Simulation summary

Pb<sub>7</sub>S<sub>2</sub>Se<sub>2</sub>Te<sub>3</sub> (space group R-3m); HSE06; calculated lowest direct bandgap: 0.955 eV
PtSe (space group P4<sub>2</sub>/mmc), on the lattice of PtS; HSE06; calculated lowest direct bandgap: 1.721 eV